First-principles data

| Compound | Symmetry | Case | Method | Result |
|---|---|---|---|---|
| Y8BiSb5 | I-4 | 121Sb Mössbauer spectrum | r2SCAN+rVV10 | mean isomer shift against InSb 1.69 mm/s |
| Ag1 Ca1 Ga2 Mg1 | I-4m2 | - | r2SCAN | mean Bader charge (Ca) 1.39 e; mean Bader charge (Mg) 1.50 e; mean Bader charge (Ag) -0.88 e; mean Bader charge (Ga) -1.00 e |
| La5Al4 | C2/m | - | r2SCAN | plasma frequency 2.59 eV; rms Fermi velocity 3.35 ×10⁵ m/s; resistivity times mean free path 26.5 ×10⁻¹⁶ Ω m²; lowest plasma frequency 2.25 eV; highest plasma frequency 2.77 eV; resistivity times mean free path along best axis 21.9 ×10⁻¹⁶ Ω m² |
| La2 Mn1 N4 | Pnma | - | r2SCAN | volume 14 Å³/atom |
| C16H14INO | P21 | - | r2SCAN+rVV10 | quadrupole coupling size (N) 4.41 MHz; highest NQR line (N) 3.57 MHz; field gradient Vzz (I) 107 ×10²¹ V/m²; field gradient's asymmetry (I) 0.06; quadrupole coupling size (I) 1772 MHz; highest NQR line (I) 531 MHz |
| Au1 Hf1 In1 Ti1 | P4mm | - | r2SCAN | site moments (Hf) -0.04 μB; site moments (Ti) 0.80 μB |
| C1 Sb2 Y4 | I4/mmm | - | r2SCAN+rVV10 | magnetisation 0.068 T; spin polarisation at Fermi level 31 % |
| Pt1 Sb1 Tm1 | F-43m | - | r2SCAN | mean Bader charge (Tm) 1.70 e; mean Bader charge (Pt) -1.50 e; mean Bader charge (Sb) -0.20 e |
| Ca3 F3 S1 | R-3 | - | r2SCAN | hole mass (in the ab plane) 4.4 m_e; hole mass (along c) 13 m_e |
| Sc3Sn | Pm-3m | - | r2SCAN | absorption of a small sphere in water (400 to 700 nm) 19 μm²/μm³; absorption of a small sphere in water (700 to 1350 nm) 8.4 μm²/μm³ |
| NbCoNiRh | Pmmm | - | r2SCAN | magnetisation 0.19 T; spin polarisation at Fermi level -75 % |
| Cu1 Ni3 Sn4 Sr2 | P-4m2 | - | r2SCAN | absorption of a small sphere in water (400 to 700 nm) 27 μm²/μm³; absorption of a small sphere in water (700 to 1350 nm) 6.4 μm²/μm³ |
| Ir1 Mn1 P1 | Pnma | - | r2SCAN | volume 14 Å³/atom |
| Au3 Co1 Sc4 | P4/mmm | - | r2SCAN | sizes of spin moments (with spin-orbit coupling, Co) 1.53 μB; net spin moment (with spin-orbit coupling) 0.75 μB per formula unit |
| Cl8 Mg1 Mn2 Pb1 | P2/m | - | r2SCAN+U+rVV10 | calculated band gap 4.0 eV |
| Pd2 Pt3 Rh2 | C2/m | - | r2SCAN | bulk modulus 223 GPa |
| Sb2 Ti5 Zn1 | I4/mcm | - | r2SCAN | formation energy -0.5 eV/atom |
| Sn1 Ti2 Zn1 | I4/mmm | - | r2SCAN | states at the Fermi level per eV per atom of its element (Ti 3d) 1.18; states at the Fermi level per eV per atom of its element (Zn 3d) 0.018; states at the Fermi level per eV per atom of its element (Sn 5s) 0.004; states at the Fermi level per eV per atom of its element (Sn 5p) 0.16 |
| C10H10LiNO3 | C2 | - | r2SCAN+rVV10 shifted to the HSE06 gap | refractive index at 589 nm (at 31° from c) 1.70; refractive index at 589 nm (along b) 1.95; refractive index at 589 nm (at 54° from a) 2.02 |
| Cu2 Rh1 Y1 | I4/mmm | - | r2SCAN | states at the Fermi level per eV per atom of its element (Y 4d) 0.32; states at the Fermi level per eV per atom of its element (Rh 4d) 0.21; states at the Fermi level per eV per atom of its element (Cu 3d) 0.036 |
| As2 Cr1 Mn1 | P-3m1 | - | r2SCAN | mean Bader basin volume (Cr) 11.4 Å³; mean Bader basin volume (Mn) 11.6 Å³; mean Bader basin volume (As) 23.3 Å³ |
| Zr2N | P42/mnm | - | r2SCAN | shear modulus 71.4 GPa; Young's modulus 190 GPa; Poisson ratio 0.33; density 6.74 g/cm³; hydrostatic bulk modulus 184 GPa; universal anisotropy index 8.2 |
| 1212-type TlBa2PrCu2O7 | - | - | r2SCAN | bulk modulus 112 GPa |
| Rb3TiF8 | Cmcm | - | r2SCAN | nearest neighbours (Ti–F) 1.87 Å; nearest neighbours (F–F) 1.93 Å; nearest neighbours (Rb–F) 2.68 Å |
| Ni3 Sn5 Sr2 | Ibam | Mössbauer hyperfine parameters of 119Sn | r2SCAN | mean isomer shift against CaSnO3 or SnO2 1.97 mm/s |
| C14H18N2Ni2O14 | P-1 | - | r2SCAN+U+rVV10 | electrons per atom (filled shells, N 2p) 3.6; band centre from the valence band top (filled shells, N 2p) -5.18 eV; electrons per atom (filled shells, H 1s) 0.5; band centre from the valence band top (filled shells, H 1s) -6.75 eV; electrons per atom (filled shells, Ni 3d) 8.2; band centre from the valence band top (filled shells, Ni 3d) -2.34 eV |
| Cu4PdS4 | I-42m | - | r2SCAN | colour CIELAB (L*) 67; colour CIELAB (a*) 23; colour CIELAB (b*) 16; colour CIELAB (C*) 28 |
| Cr1 I6 Mg2 | C2/m | - | r2SCAN+U+rVV10 | hole density of states mass 2.5 m_e; effective density of valence states at 300 K 1e+20 per cm³; distance to the next valence band of its spin 0.75 eV |
| Al1 Sn1 Y1 | I41md | - | r2SCAN | states at Fermi level with spin-orbit coupling 0.13 per eV per atom |
| Al1 Mn4 Mo1 | F-43m | - | r2SCAN | mean spins with what they induce (Mn) 2.17 μB |
| Cl6 Cs1 Rb1 | P2/m | - | r2SCAN+rVV10 | quadrupole coupling size (Rb) 8.86 MHz; highest NQR line (Rb) 4.43 MHz |
| La3 Mg11 | Immm | - | r2SCAN | states at the Fermi level per eV per atom of its element (La 5d) 1.58; states at the Fermi level per eV per atom of its element (La 4f) 0.090 |